Calculated properties

r2SCAN meta-GGA run on Ta2NbGa2 (P4/mbm), (100) surface, 13.7 Å film finished: surface energy = 2.85 J/m²